Computed values

Boltzmann equation in PET-OMat, on a structure that the potential relaxed and DFT didn't run on Mn₂Co₃Al [Cmmm], temperature: 600 (remark: without scattering by electrons or spins; metallic, and in good metals electrons carry most of the heat; the lattice part leaves out scattering by electrons, so may be too high) finished: isotropic average of the lattice thermal conductivity κl at 600 K from MLP-based BTE calculations = 10.77 W/(m K), lattice thermal conductivity (LTC) along the highest-LTC direction, MLFF-based BTE, 600 K = 12.60 W/(m K), smallest principal value of the MLIP-based BTE lattice thermal conductivity tensor at 600 K = 8.14 W/(m K), lattice thermal conductivity anisotropy ratio κ_max/κ_min at 600 K (BTE, machine-learned potential) = 1.55, direction-averaged LTC in the isotopically pure limit at 600 K (MLP-based phonon BTE) = 10.77 W/(m K), phonon thermal conductivity along a at 600 K from the BTE with MLIP force constants = 11.57 W/(m K)
Boltzmann equation in PET-MAD, on a structure that the potential relaxed and DFT didn't run on Mg3TeO6 [R-3], temperature: 600 finished: isotropic average of the lattice thermal conductivity κl at 600 K from MLP-based BTE calculations = 3.97 W/(m K), lattice thermal conductivity (LTC) along the highest-LTC direction, MLFF-based BTE, 600 K = 4.09 W/(m K), smallest principal value of the MLIP-based BTE lattice thermal conductivity tensor at 600 K = 3.73 W/(m K), lattice thermal conductivity anisotropy ratio κ_max/κ_min at 600 K (BTE, machine-learned potential) = 1.10, direction-averaged LTC in the isotopically pure limit at 600 K (MLP-based phonon BTE) = 3.99 W/(m K), MLIP-BTE average phonon linewidth normalized by frequency at 600 K = 3.90 %